At the DFT-HSE06 level, a neutral Se-site vacancy (next to 1 Ti and 2 Zr) in a sheet of ZrTi2Se6 (27-atom host supercell, chemical potentials taken from the elemental phases) (remark: doubtful: it includes the strain energy of another functional's geometry) shows a defect formation energy of 2.86 eV.

At the rVV10 level, a neutral Ba self-interstitial in BaHAt (P4/nmm) (24 atoms per supercell) (remark: doubtful: the moment doesn't fit the electron count, so bands are partly filled on this k-mesh) shows a net spin magnetic moment per cell of 1.482 μ_B and a maximum site-projected spin moment of 0.111 μ_B.

At the DFT-PBEsol level, Nb2V3Al (P6_3/mmc) shows a ΔHf of -0.14 eV/atom.

At the DFT-PBEsol level, a (10-10)-oriented Zr3IrGa5 surface (P-62m) (t_film = 17.2 Å) shows a DOS near EF (about ±0.2 eV) of 0.342 states/eV per atom.

At the DFT-r2SCAN level, a (10-10)-oriented LiLaAg2P2 surface (P-3m1) (t_film = 14.8 Å) shows an E_vac − E_CBM of 4.35 eV.

At the DFT-r2SCAN level, the (001) face of marrite (AgPbAsS3) (t_film = 7.2 Å) shows a surface energy of 0.27 J m-2.

According to DFT-PBEsol, a (10-10)-oriented WRh5 surface (P-62m) (t_film = 16.3 Å) has a surface energy of 3.06 J m-2.

According to DFT-r2SCAN, a (311)-oriented fluorite-type platinum dialuminide surface (t_film = 10.7 Å) has an average nearest-neighbor distance of 2.490 Å, a height difference between the highest and lowest nuclei in the film of 9.508 Å and a minimum interatomic distance of 2.437 Å.

At the DFT-r2SCAN level, a neutral Rh-site vacancy in Zr3IrRh2Zn3 (P31m) (27 atoms per supercell) shows a DOS near EF (about ±0.4 eV) of 0.707 states/eV per atom.

At the optB88-vdW level, a (100)-oriented BaInP surface (Pnma) (t_film = 3.8 Å) shows an ionization energy of 2.89 eV.

At the PET-MAD-S 1.6 (machine-learned potential) level, Nb3W (R-3m) shows a compression modulus of 140 GPa.

According to DFT-r2SCAN, Pb substituting for Ta in ferroelectric LiTaO3 (R3c) (1 in 8) has a net spin magnetic moment per cell of 1 μ_B and a maximum site-projected spin moment of 0.146 μ_B.